First-principles data

Cu4CdSi2S7 (C2) by HSE06 → mean distance from the Cd site to its 4 nearest neighbours 2.535 Å
CdN6 (P21/c) by rev-vdW-DF2 → mean distance from the Cd site to its 4 nearest neighbours 2.336 Å
Hg4Cd2SeTe5 (No. 8) by r²SCAN → mean distance from the Cd site to its 4 nearest neighbours 2.811 Å
Be2CdSe3 (No. 9) by HSE06 → mean distance from the Cd site to its 4 nearest neighbours 2.620 Å